First-principles data

Task: estimate the DFT-PBE result for Zr3Ag3Sn2 in P4mm, tetragonal (remark: doubtful: it includes the strain energy of another functional's geometry).
Answer: energy of formation -0.20 eV/atom

Task: estimate the PET-MAD-S 1.6 (machine-learned potential) result for ordered InP0.4As0.6 in R3m, rhombohedral.
Answer: energy of formation -0.37 eV/atom

Q: What does DFT-PBE give for In2GaAs3 in P3m1, trigonal?
A: The energy of formation is -0.25 eV/atom.

Q: What does SevenNet-0 (machine-learned potential) give for ordered Mg0.75Cd0.25O in P3m1, trigonal?
A: The energy of formation is -2.22 eV/atom.

Q: What does PBE+D3(BJ) give for Cd3SeTe2 in P31m, trigonal?
A: The energy of formation is -0.50 eV/atom.

Q: What does rSCAN give for GaBAl2N2P2 in Pm, monoclinic (remark: doubtful: it includes the strain energy of another functional's geometry)?
A: The energy of formation is -0.63 eV/atom.

Task: estimate the r²SCAN+D3(BJ)-ATM result for TiSiN2O in P21, monoclinic.
Answer: energy of formation -1.90 eV/atom

Task: estimate the PBE+D3(BJ) result for VS2 (vanadium(IV) sulfide) in P-3m1, trigonal.
Answer: energy of formation -0.98 eV/atom

Q: What does PET-MAD-S 1.6 (machine-learned potential) give for NbS2 in P63/mmc (remark: doubtful: it includes the strain energy of another functional's geometry)?
A: The energy of formation is -1.21 eV/atom.
Experiment gives NbS2 (phase not stated) a formation enthalpy of -356 kJ/mol (298.15 K).

Task: estimate the DFT-PBEsol result for ordered NiGe0.5Si0.5 in Pmc21, orthorhombic.
Answer: energy of formation -0.46 eV/atom

Task: estimate the DFT-PBE result for CoNiGeSi in P21.
Answer: energy of formation -0.30 eV/atom

Task: estimate the DFT-PBE result for HfTi2VO8 in Cm, monoclinic.
Answer: energy of formation -2.99 eV/atom

Q: What does PET-OMat-S (machine-learned potential) give for Ti3Co3Si2Ge in P-6?
A: The energy of formation is -0.73 eV/atom.

Q: What does PBE+D3 give for ordered Sn0.5Ge0.25Si0.25 in P3m1, trigonal (remark: doubtful: it includes the strain energy of another functional's geometry)?
A: The energy of formation is 0.14 eV/atom.

Q: What does SCAN give for ordered In0.75Ga0.25P in P-43m, cubic?
A: The energy of formation is -0.34 eV/atom.

Task: estimate the DFT (r2SCAN) result for Al3In3Ga2P2As6 in Pm, monoclinic (remark: doubtful: it includes the strain energy of another functional's geometry).
Answer: energy of formation -0.49 eV/atom

Q: What does DFT-PBEsol give for Y3AlO6 in Cmc21, orthorhombic?
A: The energy of formation is -3.56 eV/atom.

Task: estimate the DFT-PBEsol result for PdNiSi2 in P4mm, tetragonal.
Answer: energy of formation -0.53 eV/atom

Q: What does r²SCAN+rVV10 give for ZrSnS4 in P2/m, monoclinic (remark: doubtful: it includes the strain energy of another functional's geometry)?
A: The energy of formation is -1.16 eV/atom.

Task: estimate the SCAN result for PtPd3Ge2Si2 in Pm (remark: doubtful: it includes the strain energy of another functional's geometry).
Answer: energy of formation -0.60 eV/atom

Q: What does DFT (r2SCAN) give for In3Al3SbP2As3 in P31m, trigonal?
A: The energy of formation is -0.45 eV/atom.

Task: estimate the r²SCAN+rVV10 result for a freestanding sheet of Sn2PtS3Se3 in Cm, monoclinic (1 layer).
Answer: energy of formation -0.44 eV/atom

Q: What does DFT-PBE give for PdCoOSe in R3m, rhombohedral?
A: The energy of formation is -0.34 eV/atom.

Q: What does DFT (r2SCAN) give for Ru6Ga5Al in Pmmm, orthorhombic?
A: The energy of formation is -0.39 eV/atom.